SOGGA gives Ba2Ca2AsBiS (I4mm, #107) (on the lattice of Ba2Ca2SbBiS) an electron effective mass m* of 0.17 m_0.
HSE06 gives Sn3Ta2S6Se4 (P3m1, #156) a DOS near E_F (about ±0.4 eV) of 0.213 states/eV per atom.
HSE12s predicts that Pt4V (C2/m, #12) (on the lattice of VAu4) has a calculated energy gap of 0.00 eV.
PET-OMAD-S (machine-learned potential) predicts that CaAg2Ga3 (P6/mmm) has a bulk modulus B of 68 GPa.
GFN1-xTB (tight binding) gives Al4Ga2P3As3 (Pm, #6) (-1.5% biaxial strain in the (001) plane) an average volume per atom of 21.5 Å³ per atom.
MACE-MPA-0 (machine-learned potential) predicts that Co2Ni2GeSi (P4/mmm) has a c44 of 48.45 GPa, a ν (Hill average) of 0.368, an aggregate compressional wave velocity V_P of 5.664 km s⁻¹, a S-wave velocity of the polycrystalline material of 2.589 km s⁻¹ and an elastic Debye temperature θ_D of 369.9 K.
rev-vdW-DF2 gives Pt4ZrS7Se3 (P3m1, #156) (+0.8% biaxial strain in the (0001) plane) a calculated energy gap of 0.00 eV.
PBEsol gives WMnGaC (P-6m2) an average volume per atom of 12.0 Å³ per atom.
r2SCAN gives PtS (P42/m) (+1.5% shear strain between [100] and [001]) an elastic strain energy of 0.574 meV per atom and a shear stress σ_s of 0.716 GPa.
PET-OMat-S (machine-learned potential) predicts that Cd3SnSe4 (I4/mmm, #139) has an average volume per atom of 24.6 Å³ per atom.
SCAN+rVV10 gives Hg3Cd3S2Te4 (P3m1, #156) an average volume per atom of 31.1 Å³ per atom.
SOGGA predicts that Sr2Pd4As3Bi (P-4m2, #115) has an average volume per atom of 20.5 Å³ per atom.